First-principles data

wurtzite zinc oxide (P6_3mc), vacancy–Na complex (VO–NaZn), charge 0, spin 1/2, about Cs symmetry, nucleus: Na with 3 O at 2.16 to 2.18 Å, part of the defect, 3.27 Å from the atom with the most spin by PBEsol on HSE06 geometries (remark: this charge is never the stable one; the isotropic part lacks core polarization) → isotropic ²³Na HFCC 36.6 MHz, b(²³Na) [A∥ = a + 2b] 3.96 MHz
diamond cubic Si (Fd-3m), Au on Si's site next to interstitial Na, charge -1, spin 1/2, about C1 symmetry, nucleus: Na with 9 Si at 2.52 to 2.78 Å and 1 Au at 2.57 Å, part of the defect, 2.77 Å from the atom with the most spin by PBEsol on HSE06 geometries (remark: the isotropic part lacks core polarization) → isotropic ²³Na HFCC -0.83 MHz, b(²³Na) [A∥ = a + 2b] 1.15 MHz
2H-aluminum nitride, Na substitutional on Al (NaAl), charge +1, spin 3/2, about C3v symmetry, nucleus: Na with 4 N at 2.19 to 2.22 Å, part of the defect, 2.19 Å from the atom with the most spin by PBEsol on HSE06 geometries (remark: the isotropic part lacks core polarization) → isotropic ²³Na HFCC -13.0 MHz, b(²³Na) [A∥ = a + 2b] -1.93 MHz